Calculated properties

- monoclinic AlSbSe (Cm, monoclinic): r2SCAN+rVV10 mean distance from the Al site to its 4 nearest neighbours 2.504 Å
- monoclinic Al4CdSe7 (C2/c, monoclinic): r2SCAN meta-GGA mean distance from the Al site to its 4 nearest neighbours 2.391 Å
- Al2B2PAs3 (Cm): r2SCAN meta-GGA mean distance from the Al site to its 4 nearest neighbours 2.375 Å